DFT results

LC-ωPBE-D3(BJ)/SMD//B3LYP-D4 gives the aqueous reaction H2O2 + [Al(OH)3(NH2)]⁻ → NH3 + [Al(OH)3(OOH)]⁻ (undissociated molecules at 1 mol/L in pure water, no explicit solvent) (remark: checked against only a few measurements) a Gibbs energy of reaction at 25 °C of -67.3 kJ/mol.

DLPNO-CCSD(T)/CBS//B3LYP-D4 plus ωB97M-V/SMD solvation gives the reaction of HF with SiHF(GeH3)2 in water to give SiF2(GeH3)2 and H2 (undissociated molecules at 1 mol/L in pure water, no explicit solvent) (remark: checked against only a few measurements; the continuum hydrates HF too weakly) a Gibbs energy of reaction at 25 °C of -103.9 kJ/mol.

PBE0-D3(BJ)/SMD//B3LYP-D4 predicts that the aqueous reaction H2O + H16Si10 (SMILES [SiH2]1[SiH]2[SiH2][SiH]3[SiH2][SiH]1[SiH2][SiH]([SiH2]2)[SiH2]3) → H16OSi10 (SMILES O[Si]12[SiH2][SiH]3[SiH2][SiH]([SiH2][SiH]([SiH2]3)[SiH2]1)[SiH2]2) + H2 (undissociated molecules at 1 mol/L in pure water, no explicit solvent) (remark: checked against only a few measurements) has a Gibbs energy of reaction at 25 °C of -30.8 kJ/mol.

ωB97M-V/SMD//B3LYP-D4 predicts that the reaction of H2O with Si2H6 in water to give SiH3(OH) and SiH4 (undissociated molecules at 1 mol/L in pure water, no explicit solvent) (remark: checked against only a few measurements) has a Gibbs energy of reaction at 25 °C of -83.8 kJ/mol and an electronic energy of reaction of -70.2 kJ/mol.

ωB97M-V/C-PCM//B3LYP-D4 predicts that the reaction of HF with SiF(OH)2(OSiH3) in water to give SiH3(OH) and SiF2(OH)2 (undissociated molecules at 1 mol/L in pure water, no explicit solvent) (remark: checked against only a few measurements) has a Gibbs energy of reaction at 25 °C of -21.9 kJ/mol.

r2SCAN-D4/SMD//B3LYP-D4 gives the reaction of CH3C(O)OOH with SiH(OH)2(SiH3) in water to give CH3COOH and Si(OH)3(SiH3) (undissociated molecules at 1 mol/L in pure water, no explicit solvent) (remark: checked against only a few measurements) a Gibbs energy of reaction at 25 °C of -441.3 kJ/mol.

DLPNO-CCSD(T)/CBS//B3LYP-D4 plus ωB97M-V/SMD solvation gives the aqueous reaction H2O2 + SiH(OH)(SiH3)2 → H2O + Si(OH)2(SiH3)2 (undissociated molecules at 1 mol/L in pure water, no explicit solvent) (remark: checked against only a few measurements) a Gibbs energy of reaction at 25 °C of -441.7 kJ/mol.

r2SCAN-D4/SMD//B3LYP-D4 predicts that the reaction of HF with Ge(OH)3(NH2) in water to give NH3 and GeF(OH)3 (undissociated molecules at 1 mol/L in pure water, no explicit solvent) (remark: checked against only a few measurements; the continuum hydrates HF too weakly) has a Gibbs energy of reaction at 25 °C of -49.9 kJ/mol.

DLPNO-CCSD(T)/CBS//B3LYP-D4 plus ωB97M-V/SMD solvation predicts that the aqueous reaction H2O2 + Ge(OH)(GeH3)3 → H2O + Ge(OH)(GeH3)2(OGeH3) (undissociated molecules at 1 mol/L in pure water, no explicit solvent) (remark: checked against only a few measurements) has a Gibbs energy of reaction at 25 °C of -368.8 kJ/mol.

r2SCAN-D4/SMD//B3LYP-D4 gives the aqueous reaction H3PO4 + Ga(OH)2(OGa(OH)2(H2O))(H2O) → P(O)(OH)2(OGa(OH)2(H2O)) + Ga(OH)3(H2O) (undissociated molecules at 1 mol/L in pure water, no explicit solvent) (remark: checked against only a few measurements) a Gibbs energy of reaction at 25 °C of 6.3 kJ/mol.

PBE0-D3(BJ)/SMD//B3LYP-D4 predicts that the aqueous reaction CH3C(O)OOH + H14F2Si10 (SMILES F[Si]1(F)[SiH]2[SiH2][SiH]3[SiH2][SiH]([SiH2]2)[SiH2][SiH]1[SiH2]3) → CH3COOH + H14F2OSi10 (SMILES F[Si]1(F)O[SiH]2[SiH2][SiH]3[SiH2][SiH]([SiH2]2)[SiH2][SiH]1[SiH2]3) (undissociated molecules at 1 mol/L in pure water, no explicit solvent) (remark: checked against only a few measurements) has a Gibbs energy of reaction at 25 °C of -494.5 kJ/mol.

PBE0-D3(BJ)/SMD//B3LYP-D4 predicts that the H3PO4 + Si(OH)(NHSiH3)3 reaction leading to SiH3(NH2) + Si(OH)(NHSiH3)2(OP(O)(OH)2) in an aqueous medium (undissociated molecules at 1 mol/L in pure water, no explicit solvent) (remark: checked against only a few measurements) has a Gibbs energy of reaction at 25 °C of -37.2 kJ/mol.